Computed values

With r²SCAN+D3(BJ), we obtain for S (P-1) (at 1.5 GPa) a largest S–ligand distance in the first coordination shell of 2.050 Å and a relative volume change of -9.352 %.
With HSE06+D3, we obtain for Sb$_2$AsS$_2$ (C2/m, No. 12) (+1.5% (001) biaxial strain) a largest S–ligand distance in the first coordination shell of 2.703 Å and a perpendicular strain ε$_⊥$ along the (001) normal of -0.965 %.
With r²SCAN+D3(BJ), we obtain for C4N5S3 (P-1) (at 3 GPa) a largest S–ligand distance in the first coordination shell of 1.719 Å and a relative volume change of -11.28 %.
Calculations on SrAg2GeS2Se2 (P1) (-2% biaxial strain in the (010) plane) with DFT (r2SCAN) (remark: doubtful: the result may have an error that comes from the set-up or the analysis) yield a largest S–ligand distance in the first coordination shell of 2.847 Å.
With hybrid DFT (HSE06), we obtain for In2Ga2STe5 (Cm) (+1.5% biaxial strain in the (100) plane) a largest S–ligand distance in the first coordination shell of 2.587 Å and a perpendicular strain ε$_⊥$ along the (100) normal of -0.490 %.
With HSE06+D3, we obtain for C$_{14}$H$_8$S$_2$ (P2$_1$/c, No. 14) (at a pressure of 4 GPa) a largest S–ligand distance in the first coordination shell of 1.709 Å and a relative volume change of -18.23 %.
With r²SCAN+rVV10, we obtain for Ti$_2$NbMoS$_8$ (Pmm2, No. 25) (ε_[100] = +1%, uniaxial) a largest S–ligand distance in the first coordination shell of 2.477 Å and an avg. transverse strain ε$_T$ of -0.214 %.
With rVV10, we obtain for C$_{32}$H$_{22}$CuN$_8$O$_4$S$_4$ (P1, No. 1) (at a pressure of 4 GPa) a largest S–ligand distance in the first coordination shell of 1.734 Å and a relative volume change of -14.62 %.
Calculations on SiS (silicon monosulfide) (Cmc2$_1$, No. 36) (ε_[100] = +0.75%, uniaxial) with rVV10 yield a largest S–ligand distance in the first coordination shell of 2.185 Å and an avg. transverse strain ε$_T$ of -0.208 %.
Calculations on PS$_3$F (Pc, No. 7) (+2.4% (100) biaxial strain) with HSE06+D3 yield a largest S–ligand distance in the first coordination shell of 2.116 Å.
With HSE06+D3, we obtain for C4Br4S3 (P-1) (at 1 GPa) a largest S–ligand distance in the first coordination shell of 1.724 Å and a relative volume change of -10.82 %.
Calculations on Li2HgGeS2Se2 (Fmm2) (+2% biaxial strain in the (001) plane) with hybrid DFT (HSE06) yield a largest S–ligand distance in the first coordination shell of 2.663 Å and a perpendicular strain ε$_⊥$ along the (001) normal of -2.499 %.